Calculations on D019 Fe$_{3}$Ge [P6$_{3}$/mmc] with DFT (r2SCAN) yield a mass density of 8.13 g cm⁻³, an energy relative to competing phases of 37 meV atom⁻¹, a cohesive energy of 4.51 eV atom⁻¹ and a density of states at the Fermi level of 0.53 per eV per atom.